Simulation summary

alpha-Al2O3 [R-3c], H on O's site, charge +1, no free-carrier scattering, 1e20 defects/cm³ / PBEsol (partly with r2SCAN force constants) + T-matrix and Boltzmann transport (remark: the same calculation in r2SCAN missed its lab check on dopants that give free carriers; the defect's scattering is probably a little low) / average defect scattering rate of 2 THz phonons from the force-constant difference alone: 0.31 ns⁻¹ / average defect scattering rate of 3 THz phonons from the force-constant difference alone: 1.7 ns⁻¹ / average defect scattering rate of 4 THz phonons from the force-constant difference alone: 6.3 ns⁻¹ / average defect scattering rate of 6 THz phonons from the force-constant difference alone: 74 ns⁻¹ / average defect scattering rate of 8 THz phonons from the force-constant difference alone: 72 ns⁻¹ / average defect scattering rate of 12 THz phonons from the force-constant difference alone: 83 ns⁻¹
hexagonal Sn$_{6}$Nb$_{6}$Y [P6/mmm], r2SCAN structure / DFT-PBEsol / mean Fermi velocity v$_{F}$: 4.66 ×10⁵ m/s